Simulation summary

According to HISS, an O vacancy holding one H in amorphous In-Al oxide (In:Al = 2:1) (remark: a learned potential made the glass; not checked against measurements) has a standard deviation of the per-H reaction energy for H uptake by the vacancy from H2 gas across sites, charge state 0 when empty, +1 when filled, E_F at the conduction band minimum of 0.34 eV and a standard deviation of the per-H reaction energy for H uptake by the vacancy from H2 gas across sites, charge state +2 when empty, +1 when filled, E_F at the conduction band minimum of 0.50 eV.

According to rev-vdW-DF2//r2SCAN+rVV10, the reaction Hf* + 4 F* + 3 Hacac(g) → Hf vacancy + HfF(acac)3(g) + 3 HF(g) at a top Hf atom (originally bonded to 6 F) on amorphous HfOF2 (a-HfOF2) (cell area 1.39 nm²) (remark: r2SCAN+rVV10 missed its lab check on which materials etch; one site of one small amorphous model) has an overall reaction energy per atom removed of 2.26 eV.

At the optB86b-vdW level, single-layer ZrSe2 stacked on polar single-layer CuBiP2Se6 (√3×√3 overlayer rotated by 30° on a 1×1 polar layer strained to match it, the polar layer's out-of-plane polarization pointing into ZrSe2, which sits on the side holding the Cu) (remark: not checked against measurements) shows a conduction band discontinuity, E_c(ZrSe2) − E_c(polar layer) of -0.839 eV and a ZrSe2 CBM referenced to the vacuum level on the polar-layer side of -5.472 eV.

At the r2SCAN level, a Zn atom (bonded to 4 O; 2.41 Å from the defect) at interstitial H (charge +1; as a hydroxyl; nearest metals Zn at 2.3 Å, Zn at 2.4 Å, In at 2.5 Å, Zn at 2.5 Å and Zn at 2.6 Å) in non-crystalline In-Zn oxide of metal composition In:Zn = 1:2 (remark: such values missed their lab check; a learned potential made the glass) shows a ⁶⁷Zn C_Q of 16.2 MHz and a η_Q of 0.36.

At the HSE06 level, Ba_{Al} in Ga7AlAs8 in F-43m (chemically ordered alloy) (remark: spin-orbit coupling matters here, and is left out; not checked against measurements) shows a trap level E_t − E_v (+/0) of 0.22 eV, a trap depth E_c − E_t (+/0) of 1.27 eV, a trap level E_t − E_v (0/-) of 0.73 eV and a trap depth E_c − E_t (0/-) of 0.76 eV.

At the HSE06 on r2SCAN geometries level, an O atom (bonded to 2 In and 1 Ga at 1.83 to 2.14 Å) in non-crystalline In-Ga oxide of metal composition In:Ga = 1:2 (pristine, quenched model 4) (remark: such values missed their lab check; a learned potential made the glass) shows a C_Q (e²qQ/h) of ¹⁷O of 6.86 MHz.

At the HSE06 on r2SCAN geometries level, a Ga atom (neighbours O at 1.85, 1.85, 1.87, 2.02 and 2.35 Å; nearest metal Ga at 2.76 Å; 4.1 Å from the defect) at an O vacancy with one H 2.1 Å away (charge 0; as H on metal; the missing O was bonded to 3 Ga; the metals nearest to the vacant site are Ga at 1.7 Å, Ga at 2.2 Å, Ga at 2.4 Å, Ga at 3.2 Å and Ga at 3.4 Å) in amorphous In-Ga oxide (In:Ga = 1:5) (remark: not checked against measurements; a learned potential made the glass; this method's Ga and In couplings were 30 to 70% too small in two measured radicals; the isotropic part lacks core polarization; this form is never the stable one in HSE06) shows an isotropic hyperfine coupling a_iso of gallium-69 of 47.4 MHz, a principal ⁶⁹Ga hyperfine coupling constant of smallest magnitude of 45.6 MHz, a ⁶⁹Ga hyperfine principal value (intermediate in magnitude) of 46.1 MHz and a ⁶⁹Ga hyperfine coupling A_zz (largest-magnitude principal value) of 50.6 MHz.

According to RPBE//rev-vdW-DF2, HfCpNCl adsorbed on Hf/N-terminated HfN(100) (remark: the same calculation in rev-vdW-DF2 missed its lab check) has a formation energy (reference states: Hf(s), CH4(g), HCl(g), NH3(g), H2(g)) of 3.14 eV.